* net deposition reaction MoCl5 (g) + 13⁄2 SiH2I2 (g) -> MoSi2 (s) + 5⁄4 SiCl4 (g) + 13⁄4 SiI4 (g) + 13⁄2 H2 (g): ωB97M-V with measured sublimation enthalpies and rev-vdW-DF2's formation energy of the solid (remark: this method missed its lab check) reaction enthalpy at 298 K -6.66 eV
* reaction Ru(tmm)(CO)3(g) + 7 N2O(g) → Ru(s) + 3 CO2(g) + 4 CO(g) + 3 H2(g) + 7 N2(g), tmm: trimethylenemethane: ωB97M(2) with measured sublimation enthalpies (remark: the same calculation in ωB97M-V missed its lab check) reaction enthalpy at 298 K -18.29 eV
* reaction Rh(acac)(CO)2(g) + 27/2 H2O2(g) → Rh(s) + 7 CO2(g) + 17 H2O(g), acac: acetylacetonate: ωB97M-V with measured sublimation enthalpies (remark: this method missed its lab check) reaction enthalpy at 298 K -45.15 eV
* reaction 2 Ni(EtCp)2(g) + 3 Al(CH3)3(g) → Ni2Al3(s) + 4 cyclo[C(CHCH3)CHCHCHCH](g) + 9/2 C2H4(g) + 13/2 H2(g): ωB97M-V with measured sublimation enthalpies and rev-vdW-DF2's formation energy of the solid (remark: this method missed its lab check) reaction enthalpy at 298 K 4.85 eV